With r²SCAN, we obtain for a neutral missing tungsten atom (Va$_{W}$) (site 1 of 3) in monoclinic W$_3$VS$_4$Se$_4$ in Cm, #8 (24-atom host supercell, chemical potentials taken from the elemental phases) (remark: doubtful: it includes the strain energy of another functional's geometry) a defect formation energy of 5.18 eV. Calculations on a neutral copper antisite on the indium site (CuIn) in tetragonal Cu$_2$BiInSe$_4$ in I-42m, #121 (32-atom host supercell, chemical potentials taken from the elemental phases) with HSE (remark: doubtful: it includes the strain energy of another functional's geometry) yield a defect formation energy of 1.86 eV. Calculations on neutral nitrogen in an interstitial position (N$_{i}$) in triclinic Sc$_6$SbAs$_3$S$_2$ in P-1, #2 (36-atom host supercell, chemical potentials taken from the elemental phases) with GGA-PBEsol yield a defect formation energy of 0.66 eV. Calculations on neutral hydrogen in an interstitial position (H$_{i}$) in rhombohedral V$_3$C$_2$ in R-3c, #167 (V-rich environment, 40 atoms per supercell) with mBEEF (remark: doubtful: it includes the strain energy of another functional's geometry) yield a defect formation energy of 0.01 eV. With GGA-PBEsol, we obtain for a neutral H interstitial in SrLaAg2Ge2 in P-3m1 (24-atom cell, from the pure elements) a defect formation energy of -0.49 eV. Calculations on a neutral silver antisite on the zinc site (AgZn) (site 2 of 4) in trigonal AgZn$_7$Ga$_4$ in P-3m1, #164 (48-atom host supercell, chemical potentials taken from the elemental phases) with HSE (remark: doubtful: it includes the strain energy of another functional's geometry) yield a defect formation energy of 0.05 eV. With HSE, we obtain for a neutral missing silver atom (VAg) in monoclinic AgAu$_3$Cu$_2$Sn$_2$ in Pm, #6 (32-atom host supercell, chemical potentials taken from the elemental phases) (remark: doubtful: it includes the strain energy of another functional's geometry) a defect formation energy of 0.27 eV. With PET-OMAD-S (machine-learned potential), we obtain for a neutral missing ruthenium atom (VRu) in tetragonal MoRu$_4$Al$_3$ in P4/mmm, #123 (32-atom host supercell, chemical potentials taken from the elemental phases) a defect formation energy of 2.10 eV.